[r²SCAN + T-matrix and Boltzmann transport] diamond (C), S substitutional, q = +2, no scattering by free electrons or holes (remark: this method missed its lab check on dopants that give free carriers): critical defect density nc for a 10% loss of lattice thermal conductivity (LTC) at 300 K = 3.1e+18 cm^-3, critical defect density nc for a 50% loss of lattice thermal conductivity (LTC) at 300 K = 5.7e+19 cm^-3
[PBEsol (partly with r²SCAN force constants) + T-matrix and Boltzmann transport] 4H-SiC, Sn incorporated on the C sublattice, 4H phase, defect on the C h site, charge state +1, 1 unpaired spin, without free-carrier scattering, orientationally averaged (remark: the same calculation in r2SCAN missed its lab check on dopants that give free carriers; the defect's scattering is probably a little low; leaves out scattering by the defect's spin or reorientation; rough, as its electronic state depends on the k-points; sensitive to a small gap between the defect's levels): critical defect density nc for a 10% loss of lattice thermal conductivity (LTC) at 300 K = 1e+18 cm^-3, critical defect density nc for a 50% loss of lattice thermal conductivity (LTC) at 300 K = 2.3e+19 cm^-3
[r²SCAN + T-matrix and Boltzmann transport] GaInZnO4 (space group R3m), Mg incorporated on the In sublattice, ordered host, defect charge +1, carrier scattering of phonons omitted, direction-averaged (remark: this method missed its lab check on dopants that give free carriers; the defect's scattering is probably a little low; the real, disordered material conducts heat much less well): critical defect density nc for a 10% loss of lattice thermal conductivity (LTC) at 300 K = 2.6e+19 cm^-3, critical defect density nc for a 50% loss of lattice thermal conductivity (LTC) at 300 K = 4.6e+20 cm^-3